Calculated properties

CdAl$_4$As$_4$S (R3m) by LDA (remark: doubtful: it includes the strain energy of another functional's geometry) => formation energy -0.55 eV/atom
ordered TaW$_{0.5}$Mo$_{0.5}$ (P4/mmm) by PBEsol+SOC (remark: doubtful: it includes the strain energy of another functional's geometry) => formation energy -0.15 eV/atom
In5P3Sb2 (I-4m2) by WC (remark: doubtful: it includes the strain energy of another functional's geometry) => formation energy -0.11 eV/atom
AlSiTe$_3$ (P$\bar{3}$1m) by r2SCAN+rVV10 => formation energy -0.33 eV/atom
cesium potassium selenide CsKSe (P4$_2$/mmc) by PBEsol => formation energy -1.06 eV/atom
CdGeSe$_2$ (P4/mmm) by rVV10 => formation energy -0.37 eV/atom
Ta2V (P4/nmm) by HSE06 => formation energy 0.03 eV/atom
cesium rubidium silver antimonide CsRbAgSb (Ama2) by vdW-DF3-opt2 => formation energy -0.42 eV/atom
Ru-Rh compound RuRh$_3$ (P$\bar{6}$m2) by SevenNet-0 (machine-learned potential) => formation energy 0.04 eV/atom
yttrium lutetium gallium boride Y$_3$LuGaB$_3$ (Cm) by MACE-MPA-0 (machine-learned potential) => formation energy -0.26 eV/atom
gallium aluminum arsenide GaAl$_2$As$_3$ (P3m1) by PET-OMAD-S+D3(BJ) (machine-learned potential) => formation energy -0.33 eV/atom
magnesium tantalum nitride Mg$_3$TaN$_3$ (Cmcm) by PBEsol => formation energy -0.86 eV/atom
V2Pd (Fd-3m) by HSE06 (remark: doubtful: it includes the strain energy of another functional's geometry) => formation energy -0.15 eV/atom
ordered WTiS$_{3.5}$Se$_{0.5}$ (P3m1) by TM (remark: doubtful: it includes the strain energy of another functional's geometry) => formation energy -1.04 eV/atom
Mg4AuSn (I422) by HSE06 => formation energy -0.22 eV/atom
copper gold fluoride Cu$_3$AuF$_8$ (C2/m) by HSE06+D3(BJ) (remark: not the ground state) => formation energy -1.46 eV/atom
Ta-V-W-Ru compound Ta$_5$V$_3$W$_2$Ru$_2$ (I4mm) by LDA (remark: doubtful: it includes the strain energy of another functional's geometry) => formation energy -0.17 eV/atom
Pt-Cu-Al compound Pt$_2$CuAl (P4mm) by BLYP => formation energy -0.52 eV/atom
HfTaZnGa (I-4m2) by LDA => formation energy -0.24 eV/atom
Hf-V-Pt compound Hf$_2$VPt (Fm$\bar{3}$m) by HSE06 (remark: doubtful: it includes the strain energy of another functional's geometry) => formation energy -0.62 eV/atom
ordered Hf$_{0.25}$Zr$_{0.75}$Ge (Cm) by PBEsol => formation energy -0.85 eV/atom
WReS4 (P-6m2) by RPA@r2SCAN => formation energy -0.68 eV/atom
Ba-Mg-Ga-Pb compound BaMg$_4$Ga$_2$Pb (P4/mmm) by HSE06 => formation energy -0.29 eV/atom
PbPtS$_2$Se$_2$ (Imm2) by rev-vdW-DF2 => formation energy -0.27 eV/atom